We ran optB88-vdW//r²SCAN+rVV10 on an inhibitor layer of methoxytrimethylsilane (bound by SiMe3(OMe) → SiC4H11O* + ½ H2) on pristine TiN(100) (1.78 nm² periodic slab model) (remark: r2SCAN+rVV10 missed its lab check on layers' densities and losses; its electronic state is in doubt; this layer may not form) and found that its saturation packing density, limited by available sites or by a loss of over 0.5 eV in energy gain relative to the first molecule is 2.2 molecules per nm².
When the product complex of the gas-phase reaction Hf(CH3O)(MeCp)2(CH3) + Si(NH2)4 → Hf(MeCp)2(CH3)(NH2) + Si(NH2)3(OCH3) (singlet; second reactant: a molecular model of an amino group; surface modeled: silicon nitride) is calculated with ωB97X-D3(BJ), the entropy relative to the separated reactants at 298 K and 1 bar is -170.8 J/(mol K) and the sum of Hirshfeld charges on the atoms of the first reactant is 0.03 e.
When the C-F pair (C(O)–F(O)) in ordered Hf0.5Zr0.5O2 in Pc (polar orthorhombic phase, Hf and Zr in alternate (001) planes, charge -3, on the O site with 2 Hf at 2.12 to 2.24 Å and 2 Zr at 2.15 to 2.26 Å and the O site with 2 Hf at 2.04 to 2.13 Å and 1 Zr at 2.17 Å, atom: C with 2 Hf at 2.10 to 2.11 Å, 2 Zr at 2.11 to 2.13 Å and 3 O at 2.66 to 2.72 Å, part of the defect) is calculated with r2SCAN meta-GGA, the C Bader charge q (ground state) is -1.82 e.
We ran ωB97M-V//r²SCAN+rVV10 with a CCSD(T) cluster correction on the etch step (*O)3Si(OH) + HF(g) + HF(g) → (*O)2SiF(OH) + *OH + HF(g) (HF breaking the Si-O back bond, with a second HF as the proton's relay) on α-cristobalite SiO2(101) with a single-silanol density of 4.9 × 10^14 cm⁻² (in-plane supercell area: 1.63 nm2) (remark: not checked against measurements) and found that its E_coads of both molecules before reaction (negative if bound) is -1.17 eV, its energy of the separated products relative to the separated reactants is 0.06 eV and its final-state energy before desorption, relative to the separated reactants is -0.46 eV.
When (Sc, Ta) co-doped rutile TiO2 with 1 Sc and 1 Ta on Ti sites in 8 formula units (most stable configuration found, fully relaxed cell, P1 symmetry, parent rutile axes a ≤ b, monodomain response at 0 K and fixed strain) is calculated with DFT (PBEsol) (remark: the same calculation in r2SCAN+rVV10 missed its lab check; functionals give different space groups; the cell is polar, so this may be a frozen ferroelectric's response; undoped rutile TiO2 comes out much too soft), the orientationally averaged static dielectric constant is 190, the static relative permittivity along the a axis is 211, the total (electronic + ionic) dielectric constant along b is 216 and the static k value in the c direction is 142.
We ran scalar-relativistic r²SCAN on an isolated pair of neutral Sr and Re atoms (lowest electronic state found, spin-unrestricted) and found that its difference between the numbers of majority- and minority-spin electrons at 0.35 Å is 3, its difference between the numbers of majority- and minority-spin electrons at 0.4 Å is 1, its difference between the numbers of majority- and minority-spin electrons at 0.45 Å is 1, its difference between the numbers of majority- and minority-spin electrons at 0.5 Å is 1, its difference between the numbers of majority- and minority-spin electrons at 0.6 Å is 1 and its difference between the numbers of majority- and minority-spin electrons at 0.7 Å is 1.
We ran r²SCAN+rVV10 on an aminated monoclinic HfO2(001) slab (bridging NH2: 3.8 nm⁻², bridging OH: 3.8 nm⁻²) with 3.8 HF nm⁻² adsorbed (in-plane supercell area: 1.05 nm2) (remark: a rebuilt layer, which a real surface needn't reach; the starting surface has a lower form) and found that its Q_Bader (mean) of added F bound to 2 Hf is -0.80 e and its d(F-Hf), mean for added F bonded to 2 Hf is 2.187 angstrom.
We ran LAK on r²SCAN geometries on an O atom (bonded to 2 In and 1 Zn; 3.75 Å from the defect) at an O vacancy (charge 0; the missing O was bonded to 2 In and 2 Zn; nearest metals Zn at 1.6 Å, Zn at 1.9 Å, In at 2.1 Å, In at 2.5 Å and Ga at 3.4 Å) in amorphous In-Ga-Zn oxide (In:Ga:Zn = 2:1:1) (remark: such values missed their lab check; a learned potential made the glass) and found that its ¹⁷O quadrupolar coupling constant C_Q is 1.77 MHz.
We ran r²SCAN+rVV10 on one Xe atom in amorphous SiCN:H dielectric whose H atomic fraction is 21% (represented by Si46N32C26H28) (most stable site in a single supercell, center 2.35 Å from the nearest unperturbed host atom, shortest guest–host distance d(Xe–H) = 2.54 Å, static) (remark: the glass is a bond-switching model) and found that its q_Bader(Xe) is 0.03 e, its maximum displacement magnitude among the glass matrix atoms is 0.35 angstrom and its glass strain energy is 0.19 eV.
We ran r2SCAN meta-GGA on polar orthorhombic (Pca21) Hf0.5Zr0.5O2 with Eu on 18.8% of the cation sites and compensating vacancies on 4.69% of the O sites (stress-free, one quasi-random Hf13Zr13Eu6O61 cell, single domain, axis 1 the long one and 3 along the polarization as counted from fluorite) (remark: not checked against measurements; the polar phase is strongly distorted; a more distorted form of the stress-free polar phase is lower) and found that its piezoelectric constant e33 is -0.53 C/m², its piezoelectric constant e31 is -0.04 C/m², its piezoelectric constant e32 is -0.51 C/m², its piezoelectric constant e15 is 0.03 C/m² and its piezoelectric constant e24 is 0.61 C/m².
When gaseous SnH2(AsH3) (name: (arsine)dihydridotin) is calculated with ωB97M-V//ωB97X-D3(BJ), the E(cation, optimized) − E(cation, neutral geometry) is -0.57 eV.
When Ir6Sn5B2 in P-62m (relaxed using the r2SCAN functional) is calculated with r²SCAN + Boltzmann transport with a constant mean free path (remark: this method missed its lab check; the bands' parts of the mean Hall coefficient nearly cancel, so unequal scattering could change even its sign), the ordinary low-field Hall coefficient RH for B ∥ a at 295 K (negative for electrons) is 2.38 ×10⁻¹⁰ m³/C, the ordinary Hall resistivity per unit field ρH/B at 295 K for weak B along c (negative for electron-like conduction) is -0.055 ×10⁻¹⁰ m³/C and the directional mean of the ordinary Hall coefficient for ωcτ ≪ 1 at 295 K (RH < 0 for electrons) is 1.56 ×10⁻¹⁰ m³/C.